Formula; Symmetry; Case; Method; Result; measured
nantokite (CuCl); -; at the r²SCAN equilibrium geometry; an optimally tuned hybrid with spin-orbit coupling; calculated band gap Eg 3.4 eV; band gap 3.4 eV (zincblende)
CsOs2O6; Fd-3m; -; revPBE; formation enthalpy -1.1 eV per atom; -